DFT results

clean Pd(111), surface Pd atom (bonded to H and 9 Pd, and to Si of the adsorbate; 0.1 Å above the adsorbate-free surface's top heavy atom; one of 4 alike) beside reacted Si2H6 (split into 2 × SiH (on Pd) and 4 × H (on Pd)), coverage 0.95 per nm² | r2SCAN+rVV10 (remark: other products may be lower) | Pd-H bond distance 1.84 Å | shortest Pd-Pd bond distance 2.72 Å | length of the longest palladium–palladium bond 2.88 Å | surface–adsorbate Pd–Si bond length 2.25 Å